DFT results

| Compound | Space group | System | measured | Theory | Remark | Result |
|---|---|---|---|---|---|---|
| rhombohedral SmNaTe₂ | R3̄m | - | - | DFT-HSE06 | 4f levels left out | theoretical direct gap E_g^dir 2.82 eV; theoretical band gap including spin-orbit coupling 1.42 eV |
| (010)-oriented monoclinic Pt₂SrAs₂ surface | P2₁/c | - | - | r²SCAN+rVV10 | - | work function 4.01 eV |
| (310)-oriented monoclinic Co₁₃Fe₂ surface | C2/m | - | - | DFT-r2SCAN | - | work function 4.63 eV |
| TiS2 | P-3m1 | - | bulk modulus = 45.9 GPa | DFT-r2SCAN | - | bulk modulus B 31 GPa |
| (120)-oriented perovskite strontium tin oxide surface | Pnma | - | - | DFT-r2SCAN | - | specific surface energy 1.51 J/m² |
| hexagonal bismuth orthophosphate | P3₁21 | - | - | DFT-r2SCAN | - | modulus of rigidity 42 GPa; Young's modulus 104 GPa |
| Sc4SbS3 | P63/mmc | (10-11) surface | - | DFT-r2SCAN | on the first side of (10−11), with the saddle 0.76 eV below the gas | kinetic barrier to dissociative adsorption of NH₃ gas with the r2SCAN meta-GGA 0.00 eV |
| tetragonal Cu₂EuO₄ | I4₁/a | - | - | DFT-r2SCAN | - | maximum magnetic moment on an individual atom 6.11 μB; magnetization 1.03 T; absolute value of the spin polarization at E_F 100 %; energy gain of the FM state over the most stable alternative spin configuration 11 meV per magnetic atom |
| K4GeSe4 | P21 | - | - | r²SCAN+rVV10 | - | V/N 31.3 A^3/atom |
| tetragonal La₈Ge₅Bi | I4̄ | - | - | DFT-PBEsol | - | theoretical band gap E_g 0.00 eV |
| (310)-oriented cubic ordered Hg₀.₂₅Zn₀.₇₅S surface | P4̄3m | - | - | r²SCAN+rVV10 | - | specific surface energy 0.70 J/m² |
| BaSrAuN | Cmcm | - | - | DFT-r2SCAN | - | lowest antisite pair formation energy 0.40 eV |
| (101̄1)-oriented C14 Laves phase Ni₃Mo₂Si surface | - | - | - | DFT-r2SCAN | - | specific surface energy 2.92 J/m² |
| tetragonal Zn₉Ni₂Sm | I4₁/amd | - | - | DFT-r2SCAN | - | enthalpy of formation -0.31 eV atom⁻¹ |
| NbV5C3 | C2/m | - | - | DFT-r2SCAN | - | V/N 11.6 A^3/atom |
| Mg6Ge2Si | Immm | (100) surface | - | DFT-r2SCAN | on (100), next to Mg and Si | kinetic barrier to dissociative adsorption of H₂ gas with the r2SCAN meta-GGA 0.59 eV; transition-state (TS) energy for H₂ splitting at the r2SCAN level 0.59 eV; r2SCAN dissociative adsorption energy of H₂ (adjacent fragments) -0.45 eV |
| monoclinic ordered Hf₀.₅Zr₂.₅N₂ | C2/m | - | - | DFT-r2SCAN | - | bulk modulus B 192 GPa |
| Ca2HfO4 | Pbam | neutral O vacancy, O-rich | - | DFT-r2SCAN | - | E_form 7.03 eV |
| (310)-oriented tetragonal Sn₂Cu₄Ca surface | I4/mcm | - | - | DFT-r2SCAN | - | work function 4.12 eV |
| (111)-oriented cubic Al₁₆Pd₇Hf₆ surface | Fm3̄m | - | - | r²SCAN+rVV10 | - | specific surface energy 1.91 J/m² |
| CaP2O6 | P21/c | neutral O vacancy | - | DFT-r2SCAN | - | change in net magnetic moment per vacancy 0.00 μB |
| orthorhombic GaCuTa | Cmcm | - | - | DFT-r2SCAN | - | bulk modulus B 191 GPa |
| triclinic Ga₃ZnON₃ | P1 | neutral N-site vacancy, nitrogen-rich environment | - | DFT-r2SCAN | - | E_form 2.97 eV |
| Cu2GaAlSe2S2 | C2 | - | - | r²SCAN+rVV10 | - | net spin moment 0.00 μB/atom |